We ran r2SCAN meta-GGA on cubic Y12Co6Sn intermetallic (Im-3) and found that its Co-site μ_spin magnitude (incl. SOC) is 0.97 μB and its net spin magnetisation including spin-orbit coupling is 0.55 μB per formula unit.
When cubic strontium palladium germanide (SrPdGe) (P2_13) is calculated with HSE06 hybrid DFT, the computed band-gap energy is 0.0 eV.
We ran HSE06 hybrid DFT on CrF5 (P21) and found that its computed band-gap energy is 3.0 eV.
We ran r2SCAN+rVV10 on cubic potassium calcium iodide (K6CaI8) (Fm-3m) and found that its stiffness coefficient c11 is 28.9 GPa, its stiffness coefficient c12 is 3.5 GPa and its stiffness coefficient c44 is 4.0 GPa.
We ran r2SCAN meta-GGA on rhombohedral YZr2Zn9 intermetallic (R-3m) and found that its stiffness coefficient c11 is 175 GPa, its stiffness coefficient c12 is 64.1 GPa, its stiffness coefficient c13 is 68.0 GPa, its stiffness coefficient c33 is 177 GPa, its stiffness coefficient c44 is 66.6 GPa and its stiffness coefficient c14 is -1.8 GPa.
When orthorhombic TiIrGa2 intermetallic (Cmcm) is calculated with r2SCAN meta-GGA, the stiffness coefficient c11 is 234 GPa, the stiffness coefficient c12 is 121 GPa, the stiffness coefficient c13 is 155 GPa, the stiffness coefficient c22 is 276 GPa, the stiffness coefficient c23 is 118 GPa and the stiffness coefficient c33 is 170 GPa.
We ran r2SCAN+rVV10 on monoclinic C8H6Cd2I4N4 (P2_1/c) and found that its NN C–H separation is 1.08 Å, its NN C–N separation is 1.32 Å, its NN C–C separation is 1.38 Å, its NN Cd–N separation is 2.47 Å, its NN H–I separation is 2.88 Å and its NN Cd–I separation is 2.91 Å.
When orthorhombic Y4Pd3Sn intermetallic (Pmm2) is calculated with r2SCAN meta-GGA, the n(Sn 5p) per atom summed over filled states is 3.1 and the occupied Sn 5p band center relative to the Fermi level is -2.34 eV.
We ran r2SCAN+U+rVV10 on orthorhombic potassium titanium chloride (K5TiCl8) (Cmmm) and found that its conduction-band effective mass along c is 21 m0, its m_e*[010] is 28 m0 and its effective mass of electrons along the crystallographic a axis is 36 m0.
We ran r2SCAN meta-GGA on Pb2TeO5 (C2/c) and found that its ⟨V_Bader⟩(Pb) is 21.4 Å^3, its ⟨V_Bader⟩(Te) is 8.8 Å^3 and its ⟨V_Bader⟩(O) is 13.4 Å^3.
We ran r2SCAN meta-GGA on trigonal hafnium niobium aluminum carbide (HfNb3Al2C2) (P3m1) and found that its ⟨q_Bader⟩(Hf) is 1.49 e, its ⟨q_Bader⟩(Nb) is 1.07 e, its ⟨q_Bader⟩(Al) is -0.42 e and its ⟨q_Bader⟩(C) is -1.93 e.
We ran r2SCAN meta-GGA on tetragonal hafnium nickel zinc antimonide (HfNi2ZnSb2) (I-42d) and found that its ρλ along the worst axis is 378 ×10⁻¹⁶ Ω m².
When monoclinic yttrium ruthenium germanide (Y2RuGe2) (C2/m) is calculated with r2SCAN meta-GGA, the ρλ along the worst axis is 49.0 ×10⁻¹⁶ Ω m² and the transport spin polarization is 29 %.
When rhombohedral rubidium thallium rhodium fluoride (RbTl2Rh3F12) (R-3m) is calculated with r2SCAN shifted to the HSE06 gap, the refractive index for 589 nm light polarised normal to the c axis is 1.88 and the refractive index n_c at 589 nm is 1.84.
We ran r2SCAN meta-GGA on Y5Ag2Bi (I4/mcm) and found that its ⟨V_Bader⟩(Y) is 20.1 Å^3, its ⟨V_Bader⟩(Ag) is 35.1 Å^3 and its ⟨V_Bader⟩(Bi) is 45.7 Å^3.
We ran r2SCAN meta-GGA on Ti3Pd4Sb4 (I-42m) and found that its electron band mass is 1.60 m0.